Relaxed structures from a DFT study of Ta at the coincidence interface of Rh(111) with β-Si3N4(0001)

They can include metastable forms and reference structures, such as a clean host or a free molecule. Learned potentials proposed many of the starting structures, and made any amorphous part.

A slab (N96Rh125Si72Ta), relaxed in r2SCAN with the first 67 atoms held:
294
Lattice="13.4368 0 0 -6.7184 11.6366 0 0 0 34" pbc="T T F"
N 11.208 1.063 15.329
N 2.041 1.396 15.323
N 6.912 1.42 15.329
N 4.489 4.951 15.323
N 0.187 5.293 15.323
N 8.804 5.268 15.328
N -2.246 8.872 15.328
N 6.876 9.137 15.328
N 2.033 9.157 15.329
Si 5.164 1.599 15.392
Si -1.199 2.487 15.392
Si 9.484 3.669 15.429
Si -1.53 5.523 15.445
Si 5.546 6.323 15.445
Si 2.751 7.554 15.392
Si 5.152 9.348 15.429
Si -1.201 10.26 15.429
Si -4.018 11.432 15.445
N -2.229 3.907 15.501
N 4.496 7.736 15.501
N -2.269 11.634 15.501
N 2.239 3.88 16.629
N 8.957 0.001 16.717
Si 1.521 2.249 16.732
N -0.155 2.424 16.71
N 4.697 2.535 16.71
Si 4.01 4.074 16.732
Si 1.185 5.317 16.732
N 2.175 6.682 16.71
N -4.48 7.759 16.713
Si 10.708 0.245 16.761
Si 7.87 1.396 16.761
N 9.006 2.753 16.848
Si 8.342 6.039 16.802
N 6.59 6.101 16.846
N -1.86 6.539 16.846
Si -2.683 8.087 16.802
Si 7.775 9.151 16.802
Si 1.574 9.999 16.761
N 4.597 10.22 16.848
N -0.169 10.304 16.848
N -4.733 10.638 16.846
Rh 6.217 4.757 18.527
Rh -0.51 6.887 18.527
Rh -5.709 11.633 18.527
Rh 10.272 2.327 18.563
Rh 8.904 4.658 18.646
Rh -1.767 9.263 18.646
Rh 3.595 9.336 18.563
Rh 6.298 9.356 18.646
Rh -0.433 11.614 18.563
Rh -0.466 2.344 18.696
Rh 4.921 2.306 18.696
Rh 2.261 6.99 18.696
Rh 3.647 0.03 18.823
Rh 8.957 0.001 18.842
Rh 11.728 0.05 18.779
Rh 7.529 2.376 18.779
Rh -1.799 4.586 18.823
Rh -3.114 6.835 18.813
Rh 4.869 7.025 18.823
Rh 7.474 7.038 18.813
Rh 0.896 9.214 18.779
Rh -4.362 9.404 18.813
Rh 2.267 2.317 18.878
Rh 0.871 4.637 18.878
Rh 3.578 4.686 18.878
Ta 0.228 7.965 6.138
N -2.211 3.881 6.518
N 4.474 7.775 6.496
N -2.222 11.543 6.496
Si 2.684 7.453 6.603
Si -1.061 10.113 6.643
N 11.189 1.027 6.688
N 2.03 1.373 6.71
N 6.92 1.414 6.696
N 4.477 4.951 6.687
N 8.804 5.317 6.691
N 6.938 9.195 6.714
N 0.083 5.823 6.772
N -1.734 8.495 6.847
Si 5.333 1.377 6.936
Si 9.505 3.901 6.948
Si 5.295 6.309 6.933
N 1.74 8.95 6.873
Si 2.84 0.009 6.967
Si 12.009 2.372 6.951
Si -1.489 5.373 7.026
Si 5.354 9.173 6.968
Si 1.535 2.263 8.045
N 2.188 3.898 7.999
Si 3.967 4.074 8.026
N -4.442 7.779 8.042
Si 10.707 0.169 8.061
Si 7.907 1.403 8.051
N 4.638 2.41 8.127
N -0.237 2.546 8.144
Si 1.217 5.358 8.1
Si 8.267 6.167 8.055
N 6.504 6.386 8.147
Si -2.702 7.913 8.148
Si 7.931 9.183 8.066
N 2.249 11.627 8.056
N 9.005 2.82 8.156
N 2.343 6.666 8.189
Si 1.494 10.067 8.177
N 4.638 10.16 8.161
N -0.226 10.337 8.22
N -4.385 10.555 8.174
N -2.18 6.232 8.287
N 4.467 0.025 9.583
N 11.236 0.98 9.571
N 1.955 1.418 9.571
N 6.96 1.481 9.574
Si 5.204 1.629 9.614
Si -1.212 2.425 9.633
Si 9.416 3.702 9.637
N 11.184 3.85 9.593
N 4.51 4.861 9.559
N 0.217 5.343 9.579
N 8.678 5.294 9.578
Si 5.521 6.302 9.622
Si 2.745 7.576 9.594
N 4.506 7.748 9.568
N -2.207 8.769 9.605
N 1.995 9.173 9.608
N 6.968 9.229 9.582
Si 5.214 9.36 9.635
Si -1.212 10.231 9.618
Si -3.999 11.467 9.64
Si -1.535 5.455 9.705
N 8.955 -0.001 11.018
Si 10.702 0.177 11.023
Si 7.917 1.418 11.023
Si 1.528 2.275 11.02
N -0.227 2.451 11.046
N 4.707 2.465 11.044
N 2.237 3.884 11.005
Si 3.988 4.07 11.013
Si 1.21 5.309 11.025
Si 8.244 6.15 11.029
N 2.24 6.734 11.04
N -4.479 7.757 11.024
Si -2.735 7.953 11.05
Si 7.923 9.18 11.031
Si 1.519 10.028 11.044
N 8.948 2.848 11.062
N -2.019 6.338 11.1
N 6.495 6.319 11.057
N -0.233 10.216 11.066
N 4.71 10.211 11.058
N -4.485 10.609 11.065
N 4.473 0.002 12.516
N 11.212 1.022 12.465
N 1.996 1.412 12.465
N 6.94 1.443 12.469
Si 5.186 1.609 12.491
Si -1.205 2.458 12.497
Si 9.45 3.692 12.514
N -2.239 3.882 12.518
N 4.497 4.906 12.463
N 0.223 5.327 12.47
N 8.721 5.29 12.475
Si -1.528 5.492 12.544
Si 5.52 6.336 12.514
Si 2.731 7.569 12.49
N 4.482 7.756 12.511
N -2.227 8.792 12.487
N 1.996 9.171 12.481
N 6.94 9.195 12.475
Si 5.19 9.361 12.512
Si -1.204 10.225 12.514
Si -3.993 11.448 12.521
N 8.957 0.002 13.933
Si 10.705 0.184 13.912
Si 7.921 1.423 13.911
Si 1.526 2.27 13.909
N -0.226 2.451 13.921
N 4.708 2.46 13.92
N 2.24 3.88 13.914
Si 3.993 4.068 13.906
Si 1.205 5.305 13.911
Si 8.257 6.144 13.924
N 2.237 6.728 13.921
N 8.956 7.758 13.939
Si -2.736 7.962 13.931
Si 7.909 9.171 13.925
Si 1.522 10.032 13.918
N 8.961 2.843 13.953
N 6.507 6.317 13.957
N -2.009 6.36 13.971
N -0.226 10.223 13.956
N 4.699 10.213 13.952
N -4.505 10.601 13.961
Rh 11.618 1.545 20.849
Rh 2.25 8.556 20.849
Rh 0.89 1.525 20.923
Rh 6.286 1.527 20.85
Rh 4.948 3.885 20.922
Rh 0.877 6.218 20.921
Rh 8.922 6.187 20.914
Rh -3.104 8.509 20.913
Rh 4.916 8.555 20.949
Rh 7.617 8.57 20.913
Rh 3.631 1.541 20.979
Rh 8.953 1.556 20.959
Rh -0.479 3.838 20.98
Rh 2.239 3.873 21.031
Rh 7.598 3.891 20.963
Rh 10.287 3.854 20.952
Rh -1.786 6.185 20.963
Rh 3.565 6.249 20.98
Rh 6.25 6.206 20.964
Rh -0.453 8.509 20.964
Rh 0.889 10.85 20.958
Rh -4.467 10.874 20.963
Rh -1.766 10.856 20.953
Rh 3.593 10.858 20.961
Rh 6.292 10.864 20.966
Rh -0.44 0.773 23.133
Rh 2.244 0.775 23.149
Rh 4.942 0.773 23.14
Rh 7.616 0.776 23.129
Rh 10.303 0.768 23.128
Rh 6.266 3.106 23.133
Rh 8.947 3.106 23.143
Rh 11.637 3.084 23.143
Rh -0.449 5.421 23.149
Rh 4.921 5.429 23.149
Rh 10.289 5.418 23.131
Rh 0.89 7.748 23.134
Rh 3.574 7.768 23.14
Rh 6.268 7.769 23.129
Rh 8.958 7.754 23.093
Rh -3.122 10.075 23.132
Rh -0.45 10.069 23.144
Rh 2.234 10.08 23.13
Rh 4.938 10.088 23.145
Rh 0.887 3.1 23.166
Rh 3.585 3.092 23.167
Rh 2.244 5.435 23.165
Rh 7.596 5.436 23.152
Rh -1.79 7.735 23.152
Rh -5.806 10.092 23.155
Rh 0.891 0 25.324
Rh 11.643 0 25.324
Rh -0.458 2.32 25.312
Rh 2.241 2.323 25.338
Rh 4.934 2.317 25.312
Rh 7.611 2.318 25.324
Rh 10.294 2.32 25.304
Rh -1.798 4.645 25.324
Rh 0.895 4.648 25.338
Rh 6.268 4.645 25.323
Rh 8.954 4.65 25.319
Rh 3.58 4.652 25.336
Rh -3.143 6.974 25.298
Rh -0.443 6.978 25.323
Rh 2.241 6.988 25.311
Rh 4.925 6.985 25.324
Rh 7.614 6.987 25.298
Rh -4.472 9.3 25.3
Rh -1.789 9.302 25.32
Rh 0.9 9.306 25.324
Rh 3.584 9.312 25.304
Rh 6.272 9.307 25.32
Rh -3.128 11.629 25.324
Rh -0.443 11.629 25.304
Rh 2.239 11.631 25.312
Rh 0.895 1.55 27.476
Rh 3.588 1.546 27.479
Rh 6.271 1.546 27.472
Rh 8.955 1.547 27.47
Rh 11.64 1.553 27.471
Rh -0.455 3.876 27.481
Rh 2.239 3.878 27.492
Rh 4.927 3.877 27.475
Rh 7.612 3.88 27.478
Rh 10.299 3.879 27.475
Rh -1.791 6.207 27.46
Rh 0.896 6.207 27.474
Rh 3.584 6.211 27.479
Rh 6.272 6.204 27.46
Rh 8.956 6.208 27.46
Rh -3.138 8.53 27.462
Rh -0.448 8.53 27.479
Rh 2.243 8.535 27.471
Rh 4.927 8.534 27.476
Rh 7.617 8.531 27.463
Rh -4.482 10.86 27.462
Rh -1.791 10.858 27.476
Rh 0.9 10.86 27.471
Rh 3.581 10.864 27.472
Rh 6.271 10.861 27.478

A slab (N96Rh124Si72Ta), relaxed in r2SCAN with the first 67 atoms held:
293
Lattice="13.4368 0 0 -6.7184 11.6366 0 0 0 34" pbc="T T F"
N 11.208 1.063 15.329
N 2.041 1.396 15.323
N 6.912 1.42 15.329
N 4.489 4.951 15.323
N 0.187 5.293 15.323
N 8.804 5.268 15.328
N -2.246 8.872 15.328
N 6.876 9.137 15.328
N 2.033 9.157 15.329
Si 5.164 1.599 15.392
Si -1.199 2.487 15.392
Si 9.484 3.669 15.429
Si -1.53 5.523 15.445
Si 5.546 6.323 15.445
Si 2.751 7.554 15.392
Si 5.152 9.348 15.429
Si -1.201 10.26 15.429
Si -4.018 11.432 15.445
N -2.229 3.907 15.501
N 4.496 7.736 15.501
N -2.269 11.634 15.501
N 2.239 3.88 16.629
N 8.957 0.001 16.717
Si 1.521 2.249 16.732
N -0.155 2.424 16.71
N 4.697 2.535 16.71
Si 4.01 4.074 16.732
Si 1.185 5.317 16.732
N 2.175 6.682 16.71
N -4.48 7.759 16.713
Si 10.708 0.245 16.761
Si 7.87 1.396 16.761
N 9.006 2.753 16.848
Si 8.342 6.039 16.802
N 6.59 6.101 16.846
N -1.86 6.539 16.846
Si -2.683 8.087 16.802
Si 7.775 9.151 16.802
Si 1.574 9.999 16.761
N 4.597 10.22 16.848
N -0.169 10.304 16.848
N -4.733 10.638 16.846
Rh 6.217 4.757 18.527
Rh -0.51 6.887 18.527
Rh -5.709 11.633 18.527
Rh 10.272 2.327 18.563
Rh 8.904 4.658 18.646
Rh -1.767 9.263 18.646
Rh 3.595 9.336 18.563
Rh 6.298 9.356 18.646
Rh -0.433 11.614 18.563
Rh -0.466 2.344 18.696
Rh 4.921 2.306 18.696
Rh 2.261 6.99 18.696
Rh 3.647 0.03 18.823
Rh 8.957 0.001 18.842
Rh 11.728 0.05 18.779
Rh 7.529 2.376 18.779
Rh -1.799 4.586 18.823
Rh -3.114 6.835 18.813
Rh 4.869 7.025 18.823
Rh 7.474 7.038 18.813
Rh 0.896 9.214 18.779
Rh -4.362 9.404 18.813
Rh 2.267 2.317 18.878
Rh 0.871 4.637 18.878
Rh 3.578 4.686 18.878
N 4.478 -0.001 6.501
N 11.195 3.881 6.501
N 4.48 7.76 6.501
N 11.188 1.039 6.701
N 2.023 1.425 6.703
N 6.942 1.414 6.701
N 4.473 4.921 6.703
N 0.22 5.294 6.703
N 8.74 5.308 6.707
N -2.248 8.796 6.707
N 2.022 9.186 6.701
N 6.943 9.172 6.708
Si 5.361 1.446 6.943
Si 12.006 2.394 6.943
Si 9.504 3.922 6.95
Si 2.786 7.801 6.943
Si 2.787 0.04 6.951
Si -1.36 5.325 6.951
Si 5.29 6.274 6.951
Si 5.361 9.204 6.95
Si -1.43 10.15 6.95
N 8.957 0.001 8.096
Si 10.698 0.184 8.064
Si 7.929 1.417 8.064
Si 1.528 2.28 8.064
N 2.239 3.88 8.097
Si 3.98 4.064 8.065
Si 1.208 5.296 8.065
Si 8.245 6.16 8.071
N -4.48 7.759 8.104
Si -2.739 7.942 8.071
Si 7.929 9.175 8.071
Si 1.527 10.039 8.064
N 4.666 2.42 8.159
N -0.239 2.508 8.159
N 9.008 2.833 8.166
N -2.054 6.299 8.169
N 6.48 6.388 8.169
N 2.29 6.712 8.159
N 4.666 10.178 8.166
N -0.239 10.266 8.166
N -4.428 10.589 8.169
N 4.478 0.001 9.572
N 11.226 0.994 9.583
N 1.965 1.417 9.584
N 6.963 1.47 9.583
Si 5.214 1.614 9.627
Si -1.211 2.436 9.627
Si 9.432 3.71 9.636
N -2.241 3.88 9.572
N 4.508 4.874 9.584
N 0.243 5.348 9.584
N 8.683 5.297 9.59
Si -1.506 5.494 9.639
Si 5.509 6.316 9.639
Si 2.714 7.59 9.627
N 4.479 7.759 9.572
N -2.21 8.752 9.59
N 1.964 9.177 9.583
N 6.962 9.227 9.59
Si 5.214 9.372 9.636
Si -1.211 10.194 9.636
Si -4.005 11.467 9.639
N 8.957 0.001 11.034
Si 10.702 0.186 11.025
Si 7.925 1.42 11.025
Si 1.527 2.274 11.025
N 2.239 3.88 11.038
Si 3.985 4.066 11.025
Si 1.204 5.299 11.025
Si 8.246 6.154 11.033
N -4.48 7.759 11.045
Si -2.734 7.946 11.033
Si 7.923 9.177 11.033
Si 1.526 10.034 11.025
N -0.227 2.454 11.05
N 4.706 2.458 11.05
N 8.956 2.849 11.064
N -2.013 6.338 11.067
N 6.493 6.333 11.067
N 2.237 6.728 11.05
N -0.227 10.213 11.064
N 4.706 10.214 11.064
N -4.483 10.606 11.067
N 4.475 -0.001 12.518
N 11.214 1.024 12.472
N 1.995 1.408 12.472
N 6.943 1.444 12.472
Si 5.189 1.607 12.495
Si -1.205 2.462 12.495
Si 9.451 3.693 12.513
N -2.24 3.884 12.518
N 4.502 4.904 12.473
N 0.22 5.328 12.473
N 8.719 5.291 12.48
Si -1.53 5.494 12.521
Si 5.521 6.337 12.521
Si 2.732 7.572 12.495
N 4.481 7.757 12.518
N -2.223 8.787 12.48
N 1.996 9.172 12.472
N 6.939 9.199 12.48
Si 5.189 9.364 12.513
Si -1.205 10.22 12.513
Si -3.993 11.446 12.521
N 8.957 0.001 13.94
Si 10.706 0.185 13.911
Si 7.924 1.423 13.911
Si 1.523 2.269 13.908
N -0.227 2.453 13.924
N 4.707 2.458 13.924
N 2.239 3.88 13.927
Si 3.992 4.066 13.908
Si 1.202 5.305 13.908
Si 8.258 6.146 13.924
N 2.236 6.729 13.924
N -4.48 7.759 13.948
Si -2.733 7.96 13.924
Si 7.91 9.171 13.924
Si 1.524 10.032 13.911
N 8.962 2.843 13.956
N 6.509 6.32 13.964
N -2.009 6.358 13.964
N -0.225 10.221 13.957
N 4.697 10.213 13.956
N -4.502 10.599 13.964
Rh 11.619 1.547 20.848
Rh 2.248 8.554 20.849
Rh 0.889 1.525 20.921
Rh 6.285 1.527 20.85
Rh 4.946 3.886 20.921
Rh 0.877 6.217 20.922
Rh 8.922 6.19 20.916
Rh -3.105 8.506 20.914
Rh 7.617 8.569 20.92
Rh -1.763 10.858 20.946
Rh 3.629 1.541 20.978
Rh 8.953 1.557 20.957
Rh -0.479 3.838 20.98
Rh 2.237 3.873 21.033
Rh 7.598 3.89 20.956
Rh 10.288 3.854 20.951
Rh -1.786 6.184 20.962
Rh 3.564 6.249 20.978
Rh 6.249 6.209 20.966
Rh -0.453 8.505 20.963
Rh 4.918 8.551 20.951
Rh 0.89 10.848 20.959
Rh -4.47 10.873 20.963
Rh 3.592 10.857 20.955
Rh 6.295 10.863 20.966
Rh -0.44 0.767 23.137
Rh 4.943 0.774 23.138
Rh 7.616 0.777 23.129
Rh 10.302 0.77 23.125
Rh 6.264 3.102 23.129
Rh 8.947 3.103 23.141
Rh 11.636 3.084 23.143
Rh -0.451 5.421 23.15
Rh 7.595 5.415 23.125
Rh 10.284 5.42 23.135
Rh 0.889 7.746 23.133
Rh 3.578 7.768 23.143
Rh 6.269 7.769 23.139
Rh 8.956 7.754 23.103
Rh -3.106 10.083 23.1
Rh -0.447 10.068 23.141
Rh 2.232 10.08 23.126
Rh 4.925 10.095 23.118
Rh 2.242 0.768 23.152
Rh 0.886 3.099 23.166
Rh 3.585 3.091 23.167
Rh 2.244 5.434 23.165
Rh 4.925 5.431 23.152
Rh -1.798 7.735 23.156
Rh -5.806 10.089 23.163
Rh -0.46 2.316 25.312
Rh 2.241 2.318 25.338
Rh 4.936 2.314 25.306
Rh 7.609 2.323 25.324
Rh 10.29 2.317 25.299
Rh -1.803 4.645 25.323
Rh 0.893 4.646 25.339
Rh 6.272 4.643 25.317
Rh 8.947 4.649 25.313
Rh 3.582 4.651 25.336
Rh -3.147 6.975 25.314
Rh -0.446 6.98 25.323
Rh 2.241 6.989 25.31
Rh 4.924 6.986 25.338
Rh 7.612 6.992 25.341
Rh -4.481 9.297 25.345
Rh -1.794 9.305 25.315
Rh 0.9 9.308 25.314
Rh 3.586 9.315 25.299
Rh -5.829 11.633 25.34
Rh -3.125 11.623 25.317
Rh -0.447 11.626 25.305
Rh 2.243 11.628 25.312
Rh 4.921 11.631 25.319
Rh 6.279 9.299 25.359
Rh 0.894 1.548 27.48
Rh 6.275 1.541 27.47
Rh 8.949 1.543 27.468
Rh 3.604 1.568 27.483
Rh 11.621 1.574 27.475
Rh -0.451 3.877 27.48
Rh 2.232 3.88 27.492
Rh 4.911 3.852 27.48
Rh 7.611 3.888 27.473
Rh 10.313 3.853 27.481
Rh -1.794 6.208 27.465
Rh 0.894 6.2 27.474
Rh 3.584 6.209 27.484
Rh 6.251 6.205 27.485
Rh 8.973 6.207 27.486
Rh -3.13 8.516 27.488
Rh -0.414 8.529 27.483
Rh 2.208 8.534 27.475
Rh 4.919 8.519 27.503
Ta 7.613 8.532 27.465
Rh -4.488 10.87 27.485
Rh -1.8 10.852 27.472
Rh 0.899 10.863 27.467
Rh 3.589 10.856 27.468
Rh 6.278 10.869 27.503

A slab (N96Rh125Si72Ta), relaxed in r2SCAN with the first 67 atoms held:
294
Lattice="13.4368 0 0 -6.7184 11.6366 0 0 0 34" pbc="T T F"
N 11.208 1.063 15.329
N 2.041 1.396 15.323
N 6.912 1.42 15.329
N 4.489 4.951 15.323
N 0.187 5.293 15.323
N 8.804 5.268 15.328
N -2.246 8.872 15.328
N 6.876 9.137 15.328
N 2.033 9.157 15.329
Si 5.164 1.599 15.392
Si -1.199 2.487 15.392
Si 9.484 3.669 15.429
Si -1.53 5.523 15.445
Si 5.546 6.323 15.445
Si 2.751 7.554 15.392
Si 5.152 9.348 15.429
Si -1.201 10.26 15.429
Si -4.018 11.432 15.445
N -2.229 3.907 15.501
N 4.496 7.736 15.501
N -2.269 11.634 15.501
N 2.239 3.88 16.629
N 8.957 0.001 16.717
Si 1.521 2.249 16.732
N -0.155 2.424 16.71
N 4.697 2.535 16.71
Si 4.01 4.074 16.732
Si 1.185 5.317 16.732
N 2.175 6.682 16.71
N -4.48 7.759 16.713
Si 10.708 0.245 16.761
Si 7.87 1.396 16.761
N 9.006 2.753 16.848
Si 8.342 6.039 16.802
N 6.59 6.101 16.846
N -1.86 6.539 16.846
Si -2.683 8.087 16.802
Si 7.775 9.151 16.802
Si 1.574 9.999 16.761
N 4.597 10.22 16.848
N -0.169 10.304 16.848
N -4.733 10.638 16.846
Rh 6.217 4.757 18.527
Rh -0.51 6.887 18.527
Rh -5.709 11.633 18.527
Rh 10.272 2.327 18.563
Rh 8.904 4.658 18.646
Rh -1.767 9.263 18.646
Rh 3.595 9.336 18.563
Rh 6.298 9.356 18.646
Rh -0.433 11.614 18.563
Rh -0.466 2.344 18.696
Rh 4.921 2.306 18.696
Rh 2.261 6.99 18.696
Rh 3.647 0.03 18.823
Rh 8.957 0.001 18.842
Rh 11.728 0.05 18.779
Rh 7.529 2.376 18.779
Rh -1.799 4.586 18.823
Rh -3.114 6.835 18.813
Rh 4.869 7.025 18.823
Rh 7.474 7.038 18.813
Rh 0.896 9.214 18.779
Rh -4.362 9.404 18.813
Rh 2.267 2.317 18.878
Rh 0.871 4.637 18.878
Rh 3.578 4.686 18.878
Ta 13.143 0.096 6.138
N 4.463 0.026 6.518
N 11.185 3.869 6.496
N 4.551 7.822 6.496
Si -1.078 2.479 6.603
Si 5.209 9.543 6.643
N 6.953 1.421 6.688
N 4.514 4.953 6.71
N 0.193 5.284 6.687
N 8.723 5.292 6.714
N -2.288 8.848 6.691
N 2.034 9.168 6.696
N 1.634 1.042 6.772
N 6.948 9.769 6.847
N 11.534 0.914 6.874
Si -1.392 5.312 6.934
Si 2.859 7.811 6.936
Si -1.412 10.163 6.949
Si 5.378 1.459 6.951
Si 9.535 3.932 6.968
Si 5.291 6.337 6.967
Si -3.908 11.543 7.026
N 2.249 3.827 7.999
Si 3.991 4.079 8.045
Si 1.207 5.28 8.026
N 8.921 7.781 8.042
N 8.962 0.016 8.057
Si 7.937 1.433 8.061
Si 1.47 2.257 8.1
N 4.632 2.403 8.144
Si 8.237 6.158 8.066
N -2.063 6.321 8.147
N 2.312 6.693 8.128
Si -2.756 7.957 8.055
Si 7.935 9.221 8.148
Si 1.549 10.027 8.051
Si 10.69 0.142 8.177
N -0.226 2.577 8.189
N 9.038 2.817 8.161
N 6.489 6.443 8.174
N 4.598 10.154 8.22
N -0.226 10.27 8.157
N -4.307 10.514 8.287
N 4.511 0.006 9.593
N 11.214 1.022 9.608
N 1.983 1.398 9.579
N 6.97 1.486 9.571
Si 5.224 1.619 9.633
Si -1.215 2.471 9.594
Si 9.442 3.717 9.635
N -2.244 3.91 9.568
N 4.513 4.865 9.571
N 8.679 5.302 9.582
N 0.254 5.356 9.559
Si -1.5 5.511 9.622
Si 5.506 6.321 9.64
Si 2.706 7.574 9.614
N 4.463 7.738 9.583
N -2.205 8.75 9.578
N 1.956 9.169 9.574
N 6.946 9.222 9.605
Si 5.183 9.352 9.618
Si -1.195 10.185 9.638
Si -3.957 11.461 9.705
N 8.96 0 11.018
Si 10.711 0.183 11.044
Si 7.933 1.424 11.023
Si 1.516 2.275 11.025
N -0.233 2.454 11.04
N 4.709 2.459 11.046
N 2.237 3.877 11.005
Si 3.984 4.067 11.02
Si 1.2 5.3 11.013
Si 8.244 6.153 11.031
N 2.23 6.725 11.044
N -4.478 7.76 11.024
Si -2.729 7.946 11.029
Si 7.917 9.172 11.05
Si 1.532 10.029 11.023
N 8.957 2.855 11.059
N -2.001 6.346 11.057
N 6.492 6.329 11.065
N -0.222 10.207 11.063
N 4.705 10.208 11.066
N -4.479 10.6 11.1
N 4.476 0.001 12.518
N 11.215 1.024 12.481
N 1.994 1.411 12.47
N 6.946 1.444 12.465
Si 5.192 1.609 12.497
Si -1.202 2.462 12.49
Si 9.454 3.695 12.512
N -2.239 3.885 12.511
N 4.498 4.904 12.466
N 0.221 5.323 12.463
N 8.722 5.294 12.475
Si -1.528 5.494 12.514
Si 5.519 6.336 12.521
Si 2.732 7.568 12.491
N 4.48 7.754 12.516
N -2.224 8.789 12.475
N 1.999 9.17 12.469
N 6.937 9.194 12.487
Si 5.184 9.363 12.514
Si -1.204 10.219 12.514
Si -3.992 11.449 12.544
N 8.957 0 13.933
Si 10.706 0.183 13.918
Si 7.924 1.423 13.912
Si 1.522 2.272 13.911
N -0.227 2.454 13.921
N 4.708 2.46 13.921
N 2.239 3.881 13.914
Si 3.99 4.068 13.909
Si 1.2 5.305 13.906
Si 8.259 6.145 13.925
N 2.234 6.729 13.92
N -4.478 7.759 13.939
Si -2.731 7.96 13.924
Si 7.909 9.167 13.931
Si 1.525 10.03 13.912
N 8.961 2.844 13.952
N 6.509 6.317 13.96
N -2.006 6.358 13.957
N -0.224 10.22 13.953
N 4.697 10.211 13.956
N -4.503 10.598 13.971
Rh 6.285 1.525 20.85
Rh 11.618 1.543 20.849
Rh 2.249 8.555 20.849
Rh 0.89 1.523 20.922
Rh 4.947 3.883 20.922
Rh 0.877 6.216 20.922
Rh 8.921 6.184 20.914
Rh -3.104 8.507 20.913
Rh 4.915 8.553 20.949
Rh 7.617 8.568 20.913
Rh 3.63 1.539 20.98
Rh 8.952 1.554 20.959
Rh -0.479 3.836 20.98
Rh 2.238 3.871 21.031
Rh 7.598 3.889 20.963
Rh 10.286 3.851 20.952
Rh -1.786 6.182 20.963
Rh 3.564 6.247 20.98
Rh 6.25 6.203 20.964
Rh -0.454 8.507 20.964
Rh 0.889 10.847 20.958
Rh -4.467 10.872 20.964
Rh -1.767 10.853 20.953
Rh 3.592 10.856 20.961
Rh 6.291 10.861 20.966
Rh -0.441 0.77 23.133
Rh 2.243 0.771 23.149
Rh 4.942 0.77 23.14
Rh 7.616 0.773 23.129
Rh 10.302 0.765 23.128
Rh 6.266 3.102 23.133
Rh 8.947 3.103 23.143
Rh 11.637 3.08 23.143
Rh -0.45 5.418 23.149
Rh 4.921 5.426 23.148
Rh 10.289 5.414 23.131
Rh 0.89 7.744 23.134
Rh 8.957 7.75 23.093
Rh 3.573 7.765 23.14
Rh 6.268 7.766 23.129
Rh -3.122 10.072 23.132
Rh -0.45 10.065 23.144
Rh 2.233 10.077 23.13
Rh 4.938 10.084 23.145
Rh 0.886 3.097 23.166
Rh 3.585 3.088 23.167
Rh 2.244 5.431 23.165
Rh 7.595 5.432 23.152
Rh -1.791 7.731 23.152
Rh -5.807 10.088 23.155
Rh -0.459 2.315 25.312
Rh 2.241 2.318 25.338
Rh 4.933 2.313 25.312
Rh 7.61 2.314 25.324
Rh 10.294 2.315 25.305
Rh -1.799 4.641 25.324
Rh 0.894 4.643 25.338
Rh 3.579 4.647 25.336
Rh 6.267 4.64 25.323
Rh 8.953 4.645 25.319
Rh -3.144 6.969 25.298
Rh -0.444 6.974 25.323
Rh 2.241 6.984 25.311
Rh 4.924 6.98 25.324
Rh 7.614 6.983 25.298
Rh -4.472 9.295 25.3
Rh -1.79 9.297 25.32
Rh 0.899 9.301 25.324
Rh 3.583 9.307 25.304
Rh 6.271 9.302 25.32
Rh -5.828 11.632 25.324
Rh -3.129 11.624 25.324
Rh -0.444 11.625 25.304
Rh 2.239 11.627 25.312
Rh 4.924 11.632 25.324
Rh 0.894 1.545 27.476
Rh 3.587 1.541 27.479
Rh 6.27 1.541 27.471
Rh 8.954 1.542 27.47
Rh 11.64 1.548 27.471
Rh -0.456 3.871 27.481
Rh 2.238 3.873 27.492
Rh 4.926 3.872 27.475
Rh 7.611 3.875 27.477
Rh 10.298 3.874 27.475
Rh -1.791 6.202 27.46
Rh 0.896 6.202 27.474
Rh 3.584 6.206 27.479
Rh 6.272 6.199 27.46
Rh 8.956 6.203 27.46
Rh -3.139 8.525 27.462
Rh -0.449 8.525 27.479
Rh 2.242 8.53 27.471
Rh 4.926 8.529 27.475
Rh 7.617 8.526 27.463
Rh -4.483 10.855 27.462
Rh -1.791 10.853 27.476
Rh 0.899 10.855 27.471
Rh 3.58 10.859 27.472
Rh 6.27 10.856 27.478
